First-principles data

We ran r²SCAN+SOC on S substituting for C in CV2 in P-3m1 (1 in 9) and found that its average DOS within approximately ±0.4 eV of the Fermi level is 0.562 states/eV per atom.